Simulation summary

ZrPd2Si2 in Cmc21 / PBEsol / volume per atom: 15.6 Å^3/atom
Y4Sb3Bi in Pm-3m / r2SCAN / volume per atom: 30.3 Å^3/atom
Sn5CdTeSe5 in Cm / PBEsol / volume per atom: 26.4 Å^3/atom
In6GaP3Sb4 in Cm / PBEsol / volume per atom: 29.4 Å^3/atom